Formula  Symmetry  Functional  Remark  top zone-centre optical mode [cm^-1]
AsAuBa2  Fm-3m, no. 225  DFT-HSE06  without LO-TO splitting  99